[HSE06 ΔSCF on r²SCAN+rVV10 geometries] bare amorphous InGaZnO4, surface Ga atom (bonded to 3 O, and to Cl of the adsorbate; 1.1 Å below the adsorbate-free surface's top heavy atom) beside reacted SiHCl3 (split into Cl2HSi (on O and Zn) and Cl (on Ga)), coverage 0.86 per nm² (remark: its lab check passed, but had no case like this; one small patch, and a learned potential made the glass; other products may be lower): Ga 2p3/2 CLS relative to the substrate component = 0.69 eV
[r²SCAN+rVV10] Pca2_1 HfO2 (101) slab in vacuum (8 cation layers), bulk P along [001], NH-substituted surfaces (3 O replaced per 36 Å² on each) (remark: not checked against measurements; it may have no barrier to the lower form; sensitive to the arrangement of H; only metastable; the k-mesh can miss a band edge): electron affinity from the bulk CBM at the positive polar surface = 0.06 eV, electron affinity (EA) based on the bulk conduction band edge, on the face with negative polarisation charge = 1.91 eV
[rev-vdW-DF2//r²SCAN+rVV10] a-SiO2 (4.1 OH/nm²), reaction O-H* + RuCp2 → O-Ru(C5H5)* + CpH (RuCp2 = bis(cyclopentadienyl)ruthenium) at a full inhibitor layer of (dimethylamino)trimethylsilane (bound by SiMe3(NMe2) + H* → SiC3H9* + C2H7N; 2.8 per nm²), 1.45 nm² periodic slab model (remark: not checked against measurements; one patch of a glass that a learned potential made; the slab has a lower form): energy of the transition state with respect to the separated reactants = 3.49 eV, activation barrier relative to the adsorbed state = 3.93 eV, change in transition-state energy due to the inhibitor (inhibited − uninhibited, most favorable site on each) = 2.84 eV, reaction energy to the adsorbed products, relative to the separated reactants = 2.61 eV, overall energy change of reaction from isolated reactants to isolated products = 2.30 eV
[transition-state theory on ωB97M-V//r²SCAN+rVV10] a-Si3N4 with an areal density of 4.3 per nm² for NH2 and 4.3 per nm² for NH, tetrakis(dimethylamido)zirconium adsorbed, 1.16 nm² periodic slab model (remark: not checked against measurements; one patch of a glass that a learned potential made; the slab has a lower form): k_B T² d ln k_des/dT for molecular desorption at 250 °C = 1.21 eV, log10 of the rate constant for non-dissociative desorption in s⁻¹ at 150 °C = 6.5, log10 of the rate constant for non-dissociative desorption in s⁻¹ at 250 °C = 9.2, log10 of the rate constant for non-dissociative desorption in s⁻¹ at 350 °C = 11.1, log10 of the rate constant for non-dissociative desorption in s⁻¹ at 450 °C = 12.4
[PBEsol ΔSCF on r²SCAN+rVV10 geometries] bare Ir(111), N atom (bonded to 2 C and Si, and to Ir of the surface) of intact adsorbed SiMe3(NMe2), coverage 0.98 per nm² (remark: not checked against measurements): N 1s BE shift from N attached to 2 C and one Si in TMSDMA vapor, after addition of the adsorbate-free substrate's work function = 0.96 eV
[r²SCAN+rVV10] initially bare W(110), after adsorbing 7.1 F per nm², removal of one surface atom as W(g), 0.85 nm² cell (remark: not checked against measurements; an upper bound): energy of removal at the most favourable site found, using surface ligands where any are needed = 8.56 eV
[rev-vdW-DF2 on r²SCAN+rVV10 geometries] PSG with a cation fraction P/(P + Si) of 1/9 (model Si32P4O74), reaction P=O + HF → P(F)-OH of one molecule with one P=O bond, min. found across such bonds (remark: the same calculation in r2SCAN+rVV10 missed its lab check on reaction energies; the glass is a bond-switching model): net reaction energy E_rxn (reference: molecule in vacuum and empty glass matrix, negative values favorable) = -0.32 eV
[r²SCAN+rVV10//rev-vdW-DF2] formation of cyclo[CCCH2CH2CCCH2CH]* and H* from cyclo[CCCH2CH2CCHCH2CH]* on the Ru(0001) facet (remark: not checked against measurements): ΔE of reaction with adsorbates at infinite separation = -0.47 eV
[B3LYP-D4/C-PCM with 12 explicit outer waters] [MoO2(C3H4O3)(OH)(H2O)]- (solvent: water), octahedral, singlet, ligand bound by 1 alcohol O and 1 carboxyl O; ligand, in any protonation state: L-lactate: number of H-bonds accepted from outer-shell waters = 7
[B3LYP-D4/C-PCM] the second intermediate in the aqueous cleavage of the Ga-As bond of Ga(OH)2(H2O)-AsH2 (a cluster model of GaAs) by H3PO4, 6 further explicit waters, etchant at 1 mol/L, a path on which the metal first binds the new group; at this point: with the bond whole and a new group other than water on the metal: Ga–As distance to the leaving group = 2.491 Å
[PBEsol] wurtzite Al0.75Sc0.25N with 8.33% Mg and 8.33% Ti on the cation sublattice, fully relaxed Al28Sc12Ti4Mg4N48 supercell, one special quasi-random structure: piezoelectrically stiffened longitudinal sound velocity along the c axis = 8.25 km s⁻¹
[LAK on r²SCAN geometries] amorphous In-Ga-Zn oxide (In:Ga:Zn = 2:1:2), In atom (neighbours O at 2.16, 2.16, 2.16 and 2.19 Å; H at 1.96 and 2.18 Å; nearest metal Zn at 3.04 Å; 1.96 Å from the defect) at an O vacancy holding two H (charge +1; as two H on metals; the missing O was bonded to 3 In and 1 Zn; nearest metals In at 2.0 Å, Zn at 2.1 Å, In at 2.3 Å, In at 2.5 Å and Zn at 3.6 Å) (remark: a learned potential made the glass; the structure isn't a minimum in HSE06; the isotropic part lacks core polarization; this form is never the stable one in HSE06): Fermi contact term for ¹¹⁵In = -198 MHz, ¹¹⁵In hyperfine coupling tensor principal component (smallest in magnitude) = -184 MHz, second-strongest principal hyperfine coupling to the indium-115 nucleus = -205 MHz, ¹¹⁵In hyperfine coupling tensor principal component (largest in magnitude) = -206 MHz